When BaCaMo4O8 (Amm2) (+3.6% uniaxial strain along [001]) is calculated with HISS+SOC, the calculated VBM–CBM gap is 0.00 eV. When Cu4MnSe4 (I-42m) (under 16 GPa) is calculated with GGA-PBEsol, the cell volume per atom is 16.0 A^3/atom. When Zr2Nb4C3 (P-3m1) is calculated with PBEsol+DMFT, the largest screened d-shell local moment in the paramagnetic phase is 0.104 μB, the max. d-shell μ_inst is 1.698 μB and the quasiparticle mass enhancement is 1.053. We ran LDA on RuCo3Al4 (P4/mmm) and found that its average DOS within approximately ±0.2 eV of the Fermi level is 0.382 states/eV per atom. We ran HSEsol on Co3In2B2 (Cmmm) and found that its cell volume per atom is 11.7 A^3/atom. We ran SevenNet-0 (machine-learned potential) on BeZn2Ge3As6 (C2) and found that its cell volume per atom is 22.4 A^3/atom. When BaPb3F8 (Pm-3m) is calculated with HSE, the max. Γ phonon freq. (computed cell) is 328.9 1/cm. We ran HSE on ScPd5Si (P4/mmm) and found that its calculated VBM–CBM gap is 0.00 eV. We ran r²SCAN on NiRu2 (P-3m1) and found that its ab-plane electron-phonon resistivity at room temperature is 14.37 μΩ cm, its c-axis electron-phonon resistivity at room temperature is 21.21 μΩ cm, its electron-phonon coupling parameter is 0.768 and its electronic mean free path at room temperature is 3.244 nm. We ran HSE on Ba2TiSnO6 (Fm-3m) and found that its calculated minimum direct energy gap is 4.611 eV. We ran r²SCAN on CaPtAs2O8 (C2/m) and found that its lowest ω_opt(Γ) (< 0 if imaginary) is 52.87 1/cm, its relative permittivity εr (electronic contribution, averaged over directions) is 3.961 and its long-wavelength refractive index n∞ averaged over polarisation directions is 1.990. When L12 Ni3Ge (-4.5% (111) biaxial strain, out-of-plane dimension fixed) is calculated with HSE, the lowest ω_opt(Γ) (< 0 if imaginary) is 179.2 1/cm. We ran TASK on Bi7SbO12 (P1) and found that its effective mass of electrons is 0.57 m0. We ran rev-vdW-DF2 on Hf2TiS6 (P-3m1) (remark: without LO-TO splitting) and found that its ω_max(Γ) is 347 1/cm. When Au2GeSb (R3m) is calculated with MACE-MPA-0 (machine-learned potential), the formation energy from the elements is 0.02 eV per atom. We ran vdW-DF on MgSc2N (R-3m) and found that its formation energy from the elements is -1.11 eV per atom. We ran HSE on Ir5Pt3 (P4/mmm) (under 2.5 GPa) and found that its lowest ω_opt(Γ) (< 0 if imaginary) is 50.43 1/cm. We ran LDA on Ti2GeSi2 (Immm) (in the unit cell of Ti2PtSi2) and found that its calculated VBM–CBM gap is 0.00 eV. When Bi4Se3STe2 (Pm) is calculated with SevenNet-l3i5+D3(BJ) (machine-learned potential), the Hill shear modulus is 13.33 GPa, the Young's modulus (Voigt–Reuss–Hill average) is 34.40 GPa, the max. Γ phonon freq. (computed cell) is 211.9 1/cm, the energy of mixing ΔE_mix (reference states: Bi2Se2Te and Bi2S2Te, both in space group R-3m) is 1.062 meV/atom and the νH is 0.290. We ran HSE on SrRhSn (P4/nmm) and found that its elastic stiffness c33 is 61.43 GPa, its elastic stiffness c44 is 24.24 GPa, its νH is 0.248, its longitudinal wave velocity of the polycrystalline aggregate is 3.787 km/s, its transverse sound velocity vt of the polycrystalline aggregate is 2.192 km/s and its elastic Debye temperature θD is 245.2 K. We ran WC on Cu3Sc3SiSe8 (P-4) and found that its effective mass of electrons is 0.53 m0. We ran GGA-PBEsol on RbLi2Sb (Fm-3m) and found that its lowest ω_opt(Γ) (< 0 if imaginary) is 92.24 1/cm, its relative permittivity εr (electronic contribution, averaged over directions) is 8.699, its long-wavelength refractive index n∞ averaged over polarisation directions is 2.949 and its optical birefringence (extraordinary minus ordinary) is 0.000. When Zr5Nb3 (P4/mmm) is calculated with GGA-PBEsol, the bulk modulus B is 114 GPa. When Li2O (Fm-3m) (+2.25% shear strain between [001] and [110]) is calculated with r²SCAN+D3(BJ), the low-frequency dielectric constant is 6.6. Experimentally, unstrained Li2O (Fm-3m) has a static permittivity of 8.1 (single crystal, 298 K).